Simulation summary

Sn2GaNa5 (space group P21/m, no. 11) / DFT-r2SCAN / formation energy -0.23 eV per atom
RhSbBr6 (space group C2) / r2SCAN+rVV10 / formation energy -0.57 eV per atom
HfMoMn4 (space group F-43m) / DFT-r2SCAN / formation energy -0.01 eV per atom
BaLi2GeSe2S2 (space group C2, no. 5) / DFT-r2SCAN / formation energy -1.39 eV per atom
Pt3RhMg (space group Cmcm, no. 63) / DFT-r2SCAN / formation energy -0.41 eV per atom
CoRuIr6 (space group P4/mmm) / DFT-r2SCAN / formation energy -0.02 eV per atom
Ca3In2Ge4 (space group C2/m) / DFT-r2SCAN / formation energy -0.50 eV per atom
Ir4MnV3 (space group Cmmm, no. 65) / DFT-r2SCAN / formation energy -0.54 eV per atom
NiCuLiF6 (space group P42nm, no. 102) / r2SCAN+U / formation energy -2.22 eV per atom
Ag2Sr2Ba7 (space group Cm, no. 8) / DFT-r2SCAN / formation energy -0.09 eV per atom
Sr6HoScB6O18 (space group R-3, no. 148) / DFT-r2SCAN / formation energy -3.20 eV per atom
Ni7Mn2Y3 (space group R-3m, no. 166) / DFT-r2SCAN / formation energy -0.35 eV per atom
Ba4LaPt3O12 (space group C2/m) / DFT-r2SCAN / formation energy -2.07 eV per atom
PdRhMg2 (space group P4/mmm, no. 123) / DFT-r2SCAN / formation energy -0.64 eV per atom
CrKSe2 (space group R-3m, no. 166) / DFT-r2SCAN / formation energy -1.13 eV per atom
PdRhScSb (space group F-43m, no. 216) / DFT-r2SCAN / formation energy -0.82 eV per atom
WAlB4 (space group Immm) / DFT-r2SCAN / formation energy -0.11 eV per atom
Nb2ZnEu3O9 (space group P-3m1, no. 164) / DFT-r2SCAN / formation energy -2.96 eV per atom
CoMoSi (space group Pnma, no. 62) / DFT-r2SCAN / formation energy -0.41 eV per atom
PbSrF4 (space group P4/mmm, no. 123) / DFT-r2SCAN / formation energy -3.40 eV per atom
TiMnPtGa (space group F-43m) / DFT-r2SCAN / formation energy -0.58 eV per atom
SrPdS2O8 (space group R-3, no. 148) / DFT-r2SCAN / formation energy -1.71 eV per atom
CoFe2Mn6 (space group P21/m, no. 11) / DFT-r2SCAN / formation energy 0.06 eV per atom
W2Hg2O7 (space group P2/c, no. 13) / DFT-r2SCAN / formation energy -1.79 eV per atom
Rh3Ir4Pt2 (space group C2/m) / DFT-r2SCAN / formation energy -0.01 eV per atom
Al2PdSr (space group Cmcm, no. 63) / DFT-r2SCAN / formation energy -0.67 eV per atom
Mg3Mn3O4(BO3)2 (space group P1) / r2SCAN+U / formation energy -2.60 eV per atom
Ni6La12Sr (space group Im-3, no. 204) / DFT-r2SCAN / formation energy -0.16 eV per atom
InPdRhMn (space group I-4m2, no. 119) / DFT-r2SCAN / formation energy -0.56 eV per atom
Bi4NbTi4 (space group I4/m, no. 87) / DFT-r2SCAN / formation energy -0.24 eV per atom
Ga2NiMn (space group P4/mmm, no. 123) / DFT-r2SCAN / formation energy -0.29 eV per atom
OsSbAs (space group Pmn21) / DFT-r2SCAN / formation energy -0.15 eV per atom